First-principles data

## BN (F-43m, cubic), PKA on the N sublattice, PKA coordinated by 4 B, 184-atom supercell, 0 K, recoil about 3° off [100] and 52° from the direction to a bonded neighbor, impact parameter 0.2 Å with the N atom 3.6 Å ahead, single trajectory, PKA energy 29.7 eV
r2SCAN molecular dynamics results
E_kin of the PKA at 2.78 fs: 24.65 eV
E_kin of the PKA at 3.92 fs: 21.11 eV
E_kin of the PKA at 5.13 fs: 17.51 eV
E_kin of the PKA at 7.83 fs: 11.38 eV
E_kin of the PKA at 12.1 fs: 6.04 eV
E_kin of the PKA at 17.83 fs: 2.33 eV

## AlSb (F-43m, cubic), PKA on the Sb sublattice, 4-fold coordinated by Al, 144 atoms in the cell, 0 K, knock-on direction ≈3° from [-1-1-1] and 3° from an outward bond vector, Al atom 2.7 Å ahead and 0.1 Å off that line, one run with recoil energy 10.9 eV
r2SCAN molecular dynamics results
E_kin of the PKA at 7.93 fs: 10.26 eV
E_kin of the PKA at 10.72 fs: 9.65 eV
E_kin of the PKA at 16.61 fs: 7.69 eV
E_kin of the PKA at 23.36 fs: 5.12 eV
E_kin of the PKA at 34.66 fs: 2.59 eV
E_kin of the PKA at 50.39 fs: 1.30 eV

## Sb2Te3, PKA on the Sb sublattice, tetradymite, 140-atom cell, T = 0 K, lattice relaxed with r2SCAN+rVV10, knock-on atom with 6 Te neighbours, direction about 3° from pointing straight at one of them, 3° from pointing straight at a bonded neighbour, 54° to the c axis, 0.1 Å miss distance from the Te atom 3.0 Å ahead, one MD trajectory, recoil energy 14.3 eV
r2SCAN molecular dynamics results
E_kin of the PKA at 862.8 fs: 0.06 eV
E_kin of the PKA at 1290.3 fs: 0.02 eV

## ordered In0.5Ga0.5As, PKA on the In sublattice, ZB with CuAu ordering, 4 As nearest neighbours, 144-atom cell, 0 K, PKA direction ~3° off [-1-1-1], 67° off the nearest-neighbour bond, straight-line miss distance 2.1 Å at the As atom 4.3 Å ahead, single run at 9.09 eV
r2SCAN molecular dynamics results
remark: may be off, as a trajectory didn't conserve energy well
E_kin of the PKA at 8.04 fs: 8.69 eV
E_kin of the PKA at 10.99 fs: 8.45 eV
E_kin of the PKA at 16.99 fs: 8.01 eV
E_kin of the PKA at 23.17 fs: 7.55 eV
E_kin of the PKA at 32.79 fs: 6.89 eV
E_kin of the PKA at 49.94 fs: 5.65 eV